First-principles data

K4H3F in I4/mmm, tetragonal, neutral K vacancy defect (next to 2 F and 4 H), 32-site supercell by mBEEF => net spin moment of the cell 1 μB, largest spin moment on one atom 0.077 μB
M-yttrium orthotantalate in C2/c, monoclinic, Ce incorporated on the Y sublattice, 1 out of 4 by r²SCAN => net spin moment of the cell 1 μB, largest spin moment on one atom 0.915 μB
β-tungstia in Pbcn, orthorhombic, Mg incorporated on the W sublattice, 1 out of 8 by r²SCAN+rVV10 (remark: doubtful: the run may have ended in a false, metastable or unconverged electronic or spin state) => net spin moment of the cell 2 μB, largest spin moment on one atom 1.427 μB
IrLi3O4 in P-1, triclinic, neutral Li vacancy defect (site 2 of 2), 32-site supercell by LDA (remark: doubtful: the moment doesn't fit the electron count, so bands are partly filled on this k-mesh) => net spin moment of the cell 0.688 μB, largest spin moment on one atom 0.869 μB
MgC2 in P42/mnm, As substituting for Mg, 1 in 16 by PBEsol => net spin moment of the cell 1 μB, largest spin moment on one atom 0.295 μB
HgCd3Te4 in P3m1, trigonal, neutral Cd vacancy defect (site 3 of 3), 32-site supercell by TASK (remark: doubtful: the moment doesn't fit the electron count, so bands are partly filled on this k-mesh) => net spin moment of the cell 0.600 μB, largest spin moment on one atom 0.088 μB
CdMgSSe in P3m1, trigonal, Sb incorporated on the S sublattice (next to 3 Cd and 1 Mg), 1 out of 8 by r²SCAN (remark: doubtful: the moment doesn't fit the electron count, so bands are partly filled on this k-mesh) => net spin moment of the cell 0.778 μB, largest spin moment on one atom 0.262 μB
yttrium zirconate (Y2Zr2O7) in C2/m, monoclinic, N incorporated on the O sublattice (4-fold site), 1 out of 21 by PBEsol => net spin moment of the cell 1 μB, largest spin moment on one atom 0.601 μB
K2NiF4-type Ca2SiO4 in I4/mmm, W substituting for Ca, 1 in 10 by rVV10 => net spin moment of the cell 1.999 μB, largest spin moment on one atom 1.419 μB
Zn2SiO4 in I-42d, Na substituting for Si, 1 in 6 by r²SCAN => net spin moment of the cell 3 μB, largest spin moment on one atom 0.580 μB
GaCuSi2O6 in R3, rhombohedral, neutral antisite Cu on the Si sublattice (site 1 of 2), 40-site supercell by PBEsol => net spin moment of the cell 3 μB, largest spin moment on one atom 0.623 μB
Be2SeTe in P-4m2, tetragonal, Sb incorporated on the Se sublattice, 1 out of 16 by r²SCAN+D3(BJ)-ATM => net spin moment of the cell 1 μB, largest spin moment on one atom 0.198 μB
copper(II) metasilicate (CuSiO3) in Pmma, orthorhombic, Sn incorporated on the Si sublattice, 1 out of 6 by PBEsol (remark: not the ground state) => net spin moment of the cell 6 μB, largest spin moment on one atom 0.695 μB
wurtz-stannite Cu2MgSiS4, Sb incorporated on the Si sublattice, 1 out of 4 by WC => net spin moment of the cell 0.992 μB, largest spin moment on one atom 0.183 μB
CrBiS3 in P-1, triclinic, Sn incorporated on the Bi sublattice, 1 out of 6 by LDA (remark: doubtful: the moment doesn't fit the electron count, so bands are partly filled on this k-mesh) => net spin moment of the cell 17.33 μB, largest spin moment on one atom 3.270 μB
In4P2AsSb in P-4m2, tetragonal, Si incorporated on the Sb sublattice, 1 out of 4 by r²SCAN (remark: doubtful) => net spin moment of the cell 0.333 μB, largest spin moment on one atom 0.122 μB